| crystal | symmetry | system | functional | theoretical band gap [eV] |
|---|---|---|---|---|
| ordered In0.4Al0.6As0.2Sb0.8 | R3m | at the lattice parameters of In2Ga3AsSb4 | HISS+SOC | 0.6 |